Crystal	Symmetry	Case	Theory	Result
BaZnAsH	P3m1	-	MACE-MPA-0+D3(BJ) (machine-learned potential)	elastic stiffness c44 43.88 GPa; ν (Hill average) 0.223; longitudinal sound speed in the polycrystalline material 4.159 km s⁻¹; S-wave velocity of the polycrystalline material 2.484 km s⁻¹; Debye temperature (elastic) 300.1 K
Mo3S2SeTe3	Cm	under 6 GPa	PBEsol	calculated direct band gap 0.767 eV
Mg5S4Te	I-4m2	-	SCAN+rVV10	calculated VBM–CBM gap 2.17 eV
B2Al4AsSb5	P3m1	-	r2SCAN	average volume per atom 24.6 Å^3/atom